Simulation summary

Q: What does r2SCAN meta-GGA give for Ca2Mg(CO3)3 (P-3c1, No. 165)?
A: The magnetization M is 0.00 μB/atom.

Task: estimate the r2SCAN meta-GGA result for the (015) surface of CuSbTe2 (Pnma, No. 62).
Answer: surface energy γ 0.22 J/m^2

Q: What does r²SCAN+rVV10 with the gap of HSE06, with independent particles give for Sn7Te3S10Cl8 (P1) (gap: HSE06, wavelength: 193, period: 100, width: 30, height: 150)?
A: The Re(ñ) of the film at 193 nm is 2.26 and the extinction coefficient κ of the film at a wavelength of 193 nm is 1.41.

Q: What does r2SCAN meta-GGA give for RaPbF6 (R-3, No. 148)?
A: The high-frequency dielectric constant ε∞ (r2SCAN) is 2.57.

Q: What does r2SCAN meta-GGA give for Y2AgGe3 (P-6m2, No. 187)?
A: The mass density is 6.50 g/cm³, the formation energy ΔEcp relative to the most competing phases is 112 meV/atom, the cohesive energy per atom is 4.38 eV atom⁻¹ and the density of states at the Fermi level is 0.38 per eV per atom.

Q: What does r2SCAN meta-GGA give for TlBiTiSnO6 (R3m, No. 160)?
A: The magnetization M is 0.00 μB/atom.

Q: What does r²SCAN+U give for KCu3O4 (P4/mmm, No. 123)?
A: The magnetization M is 0.00 μB/atom.

Q: What does r2SCAN meta-GGA give for Na3Be3GeAs2 (P-62m, No. 189)?
A: The volume per atom is 19.0 Å³/atom.

Q: What does Boltzmann equation in r²SCAN+rVV10 give for K2ZnV2O7 (P4_2/mnm, No. 136) (temperature: 300)?
A: The mean relative phonon linewidth at 300 K (BTE, r2SCAN) is 10.23 %.

Task: estimate the r²SCAN+U result for Mn2FeO3 (C2/m, No. 12).
Answer: magnetization M 0.00 μB/atom

Task: estimate the r2SCAN meta-GGA result for YNb3O6 (P6322) (remark: without LO-TO splitting).
Answer: highest-frequency Γ mode without LO–TO splitting 714 1/cm

Task: estimate the GGA-PBEsol result for the (0001) surface of FeAl3N4 (P6_3mc, No. 186) (remark: may be polar).
Answer: surface energy γ 1.98 J/m^2